DFT results

bare monoclinic HfO2(-111), surface Hf atom (bonded to 6 O, and to C of the adsorbate; 1.1 Å below the adsorbate-free surface's top heavy atom) beside intact adsorbed CO, coverage 0.76 per nm² by PBEsol ΔSCF on r²SCAN+rVV10 geometries (remark: its lab check passed, but had no case like this; its calibration, in a metal, may not carry over; less sure for a transition metal in a compound) -> core-level Hf 4f7/2 binding energy (from the vacuum level of the adsorbate-free surface, calibrated to one measured line) 21.48 eV